Calculated properties

At the PBEsol with a finer k-mesh on r2SCAN+rVV10 geometries level, a polar Pca2_1 ZrO$_{2}$(001) slab between the Ti faces of two TiN(111) electrodes shorted together (8 cation planes thick, rock-salt TiN strained to fit the film, abrupt single-domain model, polarization counted from cubic fluorite, with 1 O removed for each outermost cation at its top interface, polarized away from the top interface) (remark: not checked against measurements; includes any change in the interface's reconstruction) shows a relative formation energy ΔE$_{f}$ (stoichiometric interface as zero, O$_{2}$ reservoir at 0 K, uncorrected) of 5.32 eV per O removed.
According to rev-vdW-DF2, CH$_{3}$CH$_{2}$I* → CH$_{2}$CH$_{2}$I* + H* on Ru(0001) precovered with 2.9 PF$_{3}$/nm² (1.02 nm² surface supercell) (remark: not checked against measurements; an adsorbed state may be short-lived) has an energy of reaction with all species adsorbed separately of -0.09 eV.
At the optB88-vdW on rev-vdW-DF2 geometries level, an ordered monolayer of the amine C12H27N (R-NH2 → RNH2*, R = dodecyl) on adsorbate-free TiC(100) (4.29 molecules per square nanometre, with 2 in the computational cell) (remark: not checked against measurements; noisy by about 0.05 eV) shows a work function Φ of the uncoated substrate of 4.70 eV.
At the PBEsol level, polar orthorhombic Hf$_{0.5}$Zr$_{0.5}$O$_{2}$ (space group Pca2_1) with 3.12% of the cations replaced by La and 1.56% of the anions replaced by H (zero external stress, one special quasi-random Zr$_{16}$Hf$_{15}$LaO$_{63}$H cell, domain-wall-free switching with interchange of the spacer and polar layers) (remark: the same calculation in r2SCAN+rVV10 missed its lab check; another path to the same state is lower; real films switch at far lower fields) shows a forward intrinsic coercive field (maximum-slope estimate from the switching path) of 15.9 MV/cm and an intrinsic coercive field from max. dE/dP along the path, backward switching of 13.8 MV/cm.
At the transition-state theory on HSE06-D3(BJ)//r2SCAN+rVV10 level, the reaction AlMe3 → AlMe2* + Me* (dissociative adsorption) on bare anatase TiO2(101) (1.16 nm² cell) (remark: r2SCAN+rVV10 missed its lab check on barriers) shows a log10 of the first-order rate constant in s⁻¹ for barrier crossing from the adsorbed state at 100 °C of 9.7, a log10 of the first-order rate constant in s⁻¹ for barrier crossing from the adsorbed state at 200 °C of 10.5, a log10 of the first-order rate constant in s⁻¹ for barrier crossing from the adsorbed state at 300 °C of 11.0 and a log10 of the first-order rate constant in s⁻¹ for barrier crossing from the adsorbed state at 400 °C of 11.4.
According to r2SCAN+rVV10, the etch step *Al + *OH + HI(g) → *Al-I + H2O(g) (HI turning OH into H2O) on hydroxylated α-Al$_{2}$O$_{3}$(1-102) slab with a terminal OH density of 4.1 nm⁻² and a bridging OH density of 4.1 nm⁻² (1.22 nm² supercell) has a change in supercell dipole along the outward surface normal, from the pre-reaction surface to the post-reaction surface free of gaseous products of -0.46 e Å.
At the PBEsol level, Cl$_\text{i}$ diffusion in sinoite (Si$_{2}$N$_{2}$O) (path: the lowest for long-range travel along one line, charge +1) (remark: not checked against measurements) shows a barrier height for migration of 0.68 eV, an activation volume for migration (positive when the barrier increases with pressure) of -0.9 Å³, a slope of migration energy vs. tensile biaxial strain in the (001) plane of -34 meV/% and a dE_m/dε (uniaxial stress ∥ [100], tensile ε > 0) of 8 meV/%.
At the RPBE level, GaSb (space group F-43m, no. 216) (tensile loading in the [100] direction, uniaxial stress state) shows a true tensile stress σ at ε = 15% of 7.47 GPa, a true tensile stress σ at ε = 17.5% of 8.34 GPa, a true tensile stress σ at ε = 20% of 9.00 GPa, a true tensile stress σ at ε = 22.5% of 9.52 GPa, a true tensile stress σ at ε = 25% of 9.91 GPa and a true tensile stress σ at ε = 27.5% of 10.1 GPa.